Calculated properties

| compound | space group | case | functional | vacuum work function [eV] |
|---|---|---|---|---|
| Rh4Pt5Zn(101) surface | P4/mmm | 10.8 Å film | r²SCAN | 4.83 |
| Ti3Co2Cu(10-10) surface | P-3m1 | 7.2 Å film | BEEF-vdW | 3.93 |
| Ta2Al3 | Fdd2 | (100) surface, 6.8 Å film | PBEsol | 4.21 |
| Ag3Al4 | R-3m | (10-11) surface, 7.6 Å film | r²SCAN | 4.30 |
| Ta4Rh(110) surface | I4/m | 10.1 Å film | MS1 | 3.96 |
| Mg4NiAu2(10-10) surface | R-3m | 5.2 Å film | rMS-RPBEl | 3.62 |
| TiNb3C2As2(11-20) surface | P3m1 | 4.9 Å film | r²SCAN | 4.15 |
| Pt5Cu(110) surface | P4/mmm | 3.9 Å film | HSE06 | 5.72 |